According to PBE+D3(BJ), fcc K (remark: doubtful: it includes the strain energy of another functional's geometry) has an energy relative to the body-centred cubic (bcc) structure of -2.19 meV atom⁻¹.